{"formula": "PtCuIn3Sn", "sg": "Pmm2, No. 25", "case": "wavelength: 800, thickness: 10", "xc": "PBEsol", "least plasma energy over polarisations [eV]": 6.28, "reflectance at 800 nm [%]": 70, "plasmonic quality −ε1/ε2 at 800 nm": 0.53, "lightness L*": 87, "redness a*": -1, "yellowness b*": -1}